Simulation summary

formula  space group  system  measured  theory  remark  result
Ti2PtPd  Cmmm  -  -  PBEsol  -  average DOS within approximately ±0.2 eV of the Fermi level 1.070 states/eV per atom; Fermi-surface average of vF 3.863 10⁵ m/s; Voigt–Reuss–Hill shear modulus 79.05 GPa; polycrystalline Young's modulus (Hill) 209.4 GPa; Hill-averaged Poisson ratio 0.325; vL (polycrystal) 5.249 km s⁻¹
Ta4GeC2P  P-6m2  -  -  r2SCAN-L  -  average DOS within approximately ±0.2 eV of the Fermi level 0.259 states/eV per atom
dihafnium nitride  #164  -  -  PBEsol  -  average DOS within approximately ±0.2 eV of the Fermi level 0.811 states/eV per atom; Fermi-surface average of vF 3.067 10⁵ m/s; direction-averaged Drude plasma frequency 4.217 eV; bare in-plane plasma frequency ωp,ab 4.027 eV; ħω_p,c 4.574 eV; orientationally averaged ρλ figure of merit 10.28 10⁻¹⁶ Ω m²
MgLaScCd  #216  -  -  r2SCAN+D3(BJ)  -  average DOS within approximately ±0.2 eV of the Fermi level 1.114 states/eV per atom; Fermi-surface average of vF 2.687 10⁵ m/s
IrAuIn2  #225  -  -  TPSS  -  average DOS within approximately ±0.2 eV of the Fermi level 0.426 states/eV per atom; Fermi-surface average of vF 8.330 10⁵ m/s
Hf2CSn MAX phase  #194  -  -  PBEsol  -  average DOS within approximately ±0.2 eV of the Fermi level 0.375 states/eV per atom
VCuN  P4/nmm  at 12 GPa  -  LDA  -  average DOS within approximately ±0.2 eV of the Fermi level 0.519 states/eV per atom
Ta6NiPt3  Amm2  -  -  PBEsol  -  average DOS within approximately ±0.2 eV of the Fermi level 0.769 states/eV per atom
trimanganese silicide  #221  -  Mn3Si (DO3, Fm-3m): ordered moment 1.7 μB (for Mn, B site, neutron diffraction)  AM05  -  average DOS within approximately ±0.2 eV of the Fermi level 1.189 states/eV per atom; Fermi-surface average of vF 1.765 10⁵ m/s; DOS spin polarization near EF 57.85 %; maximum spin magnetic moment on a single atom 1.671 μB
B27 titanium monosilicide  -  -0.5% biaxial strain parallel to (001)  -  HSE06  -  average DOS within approximately ±0.2 eV of the Fermi level 0.173 states/eV per atom
ScNi4Pb  #65  lattice fixed to that of ScNi4Ga  -  HSE06  -  average DOS within approximately ±0.2 eV of the Fermi level 0.526 states/eV per atom
NbPtGe  #186  -  -  LDA  -  average DOS within approximately ±0.2 eV of the Fermi level 0.706 states/eV per atom
Cu2Al3  P-3m1  +3.6% shear strain between [11-20] and [0001]  -  TASK  -  average DOS within approximately ±0.2 eV of the Fermi level 0.187 states/eV per atom
PtCu3  Pm-3m  -  -  rMGGAC  doubtful: the run may have ended in a false, metastable or unconverged electronic or spin state  average DOS within approximately ±0.2 eV of the Fermi level 0.444 states/eV per atom; Fermi-surface average of vF 6.020 10⁵ m/s
SbO2At  #63  -  -  rVV10  doubtful  average DOS within approximately ±0.2 eV of the Fermi level 0.513 states/eV per atom
trititanium aluminide  #59  -  -  HSE06  -  average DOS within approximately ±0.2 eV of the Fermi level 0.528 states/eV per atom